We ran r2SCAN+U on Cu8GeO16Si3 (space group No. 115) and found that its magnetic moment is 0.00 μB per atom.

We ran r2SCAN+DMFT at 600 K with a fixed double counting on chromium niobium oxide (CrNb11O12) (space group No. 139) (double counting: fixed, bands: r2scan, kelvin: 600) and found that its relative DMFT spectral weight of the magnetic ions at the poorer gap edge (taken as 0 for no gap or a gap set by a wide band) is 0.00 %.

We ran r2SCAN+U on V2O(PO4) (space group I41/amd) and found that its average volume per atom is 11.3 Å³/atom.

We ran r2SCAN+rVV10 on As4MoSi2 (space group No. 194) and found that its ρ is 5.11 g cm⁻³, its formation energy ΔE_cp relative to the most competing phases is 51 meV atom⁻¹ and its atomization energy per atom is 4.15 eV/atom.

When RuSbO4 (space group I41md) is calculated with HSE06, the computed E_gap is 1.38 eV.

We ran a photovoltaic cell's simulation (drift-diffusion, with HSE06's gap and AMSET on r2SCAN's bands) on ZnTe (space group R3m) (light: 520, lifetime: 1, gap: HSE06, bands: semilocal) and found that its optical-to-electrical conversion efficiency under 520 nm laser irradiation is 61.3 %, its open-circuit voltage under 520 nm laser illumination is 1.75 V, its short-circuit current per unit incident power under 520 nm laser illumination is 404 mA/W and its fill factor under 520 nm laser illumination is 87 %.

When NiPd4Au6 intermetallic (space group No. 12) is calculated with OFR2 (remark: the magnetic order is undecided), the highest magnetic moment on any atom is 0.70 μB, the J_s is 0.00 T, the magnitude of the spin polarization at the Fermi level is 0.00 % and the magnetic energy difference ΔE = E_other − E_FM (lowest-energy other order) is -7 meV per magnetic atom.

We ran r2SCAN+rVV10 on FRe3Se4 (space group No. 12) and found that its formation energy from the elements is -0.79 eV/atom.

We ran r²SCAN on B6P (boron subphosphide) (space group No. 64) and found that its formation energy from the elements is -0.33 eV/atom. When B6P (R-3m) is measured, the formation enthalpy is -129.7 kJ/mol (298 K, from white phosphorus; uncertainty up to 25 kcal/mol; assumed Debye temperature used, vapour equilibrium).

When ReO3-type ferric fluoride (space group No. 221) is calculated with r2SCAN+U, the energy lowering from the most stable collinear to a spiral spin structure is 0.0 meV per magnetic atom, the fractional lowering of the spin-twist energy by competing exchange is 10 %, the angle away from parallel or antiparallel alignment for the spiral's nearest rotating spins is 0.00 ° and the spin-spiral twist rate q is 0 ° per nm.

When nickel cobalt molybdenum sulfide (NiCoMoS4) (space group No. 59) is calculated with r2SCAN+rVV10, the average volume per atom is 15.4 Å³/atom.

We ran r²SCAN on titanium iron nitride (Ti3Fe3N) (space group No. 227) and found that its magnetic moment is 0.62 μB per atom.

When AuGeP (space group No. 9) is calculated with the learned potential PET-MAD, at its own relaxed structure and not DFT's, the volume V after geometry optimisation with a machine-learned force field is 20.17 Å³/atom, the MLFF-predicted E_form after MLFF relaxation is -0.141 eV/atom and the MLIP energy above competing phases (MLIP-relaxed structures) is -36 meV atom⁻¹.

When CoInSn2 (space group Cmcm) (no spin) is calculated with r²SCAN, the ρ is 8.06 g cm⁻³, the atomization energy per atom is 3.37 eV/atom and the D(E_F) is 0.467 per eV per atom.

When the chalcopyrite beryllium silicon nitride(102) surface is calculated with r²SCAN, the surface energy is 2.86 J/m2.

We ran r²SCAN on Co6GeIn3Rh2Ti4 (space group No. 166) and found that its G is 83 GPa and its modulus of elasticity in tension is 214 GPa.

We ran r2SCAN+U on Sr2Ti2AsF5 (space group R-3m) and found that its formation energy from the elements is -3.07 eV/atom.

When sodium zirconium titanium selenide (NaZr2TiSe6) (space group No. 162) is calculated with r²SCAN, the G is 17 GPa and the modulus of elasticity in tension is 42 GPa.

When Cm6NiSi2 (space group No. 189) is calculated with r²SCAN, the highest magnetic moment on any atom is 7.15 μB, the J_s is 2.35 T, the magnitude of the spin polarization at the Fermi level is 18 % and the magnetic energy difference ΔE = E_other − E_FM (lowest-energy other order) is 9 meV per magnetic atom.

When the (201) surface of CuAl (space group P213) is calculated with PBEsol, the surface energy is 1.10 J/m2.

We ran r2SCAN+U on sodium calcium nickel oxide (NaCa6Ni3O12) (space group No. 5) and found that its highest magnetic moment on any atom is 1.07 μB and its J_s is 0.05 T.

When B6Co2F3NO12 (space group No. 143) is calculated with r2SCAN+U+rVV10, the average volume per atom is 9.9 Å³/atom.

When CoNiIr2 intermetallic (space group No. 119) is calculated with r²SCAN, the highest magnetic moment on any atom is 1.89 μB, the J_s is 0.00 T, the magnitude of the spin polarization at the Fermi level is 0.00 % and the magnetic energy difference ΔE = E_other − E_FM (lowest-energy other order) is -65 meV per magnetic atom.

We ran r2SCAN+U on manganese gallium oxide (MnGa3O6) (space group No. 1) and found that its computed E_gap is 1.79 eV.

We ran r2SCAN, Reuss's bound at 300 K on Ti4NbAl intermetallic (space group No. 11) and found that its B_R (300 K, r2SCAN) is 116.1 GPa.

When copper molybdenum sulfide (Cu2Mo2S5) (space group No. 149) is calculated with r2SCAN+rVV10, the formation energy from the elements is -0.68 eV/atom.

When the (12-32) face of CsBa2Au2Bi intermetallic (space group No. 164) is calculated with r2SCAN+rVV10, the surface energy is 0.51 J/m2.

When Ge3O5 (space group No. 14) is calculated with r²SCAN, the average volume per atom is 10.9 Å³/atom.

We ran r²SCAN on Cr2PoTe2 (space group C2/c) and found that its magnetic moment is 1.22 μB per atom.

We ran r²SCAN on the (20-21) face of ScNi5 intermetallic (space group No. 191) and found that its workfunction is 4.21 eV.

We ran r2SCAN+rVV10 on copper ruthenium telluride (Cu2RuTe3) (space group No. 29) and found that its formation energy from the elements is -0.15 eV/atom.

When zirconium titanium vanadium oxide (ZrTiVO6) (space group No. 14) is calculated with r2SCAN+U, the computed minimum direct energy gap is 1.23 eV.